Calculated properties

compound & system & method & remark & quadrupole coupling C_Q of ¹¹⁵In [MHz] \\
\hline
amorphous InGaZnO4 & In atom (bonded to 5 O; to 6 O without the defect; 3.43 Å from the defect) (the higher in coupling of 2 such) at interstitial H (charge -1; as a hydroxyl; nearest metals Zn at 2.4 Å, Zn at 2.4 Å, Zn at 2.4 Å, Zn at 2.9 Å and Zn at 3.0 Å) & HSE06 on r²SCAN geometries & such values missed their lab check, which had only other elements; a learned potential made the glass; metals trap two of the electrons, and in HSE06 such forms are almost never as stable as charge +1; includes a lasting rearrangement of the glass & 287 \\